compound  symmetry  case  method  charge-state transition level (0/+) under the CBM [eV]
Cd3(AsO4)2  P21/c  interstitial H  r2SCAN with HSE06 band edges  0.04
anatase TiO2  #141  H_i defect  r2SCAN with HSE06 band edges  0.00